Calculated properties

Task: estimate the HSEsol result for tetragonal MgAg$_2$SnSe$_4$ (I$\bar{4}$2m) (ε$_{biax}$ = +0.5% in the (100) plane).
Answer: calculated band-gap energy 0.97 eV

Q: What does rMS-RPBEl give for Be5Sc (P6/mmm)?
A: The mean atomic volume is 10.7 A^3/atom.

Task: estimate the SCAN+rVV10 result for tetragonal Co$_3$Zn (P4/mmm).
Answer: net magnetic moment μ 1.28 μB/atom

Task: estimate the TPSS result for cubic BaMoO$_3$ (ε$_{biax}$ = +2.4% in the (001) plane).
Answer: mean atomic volume 13.7 A^3/atom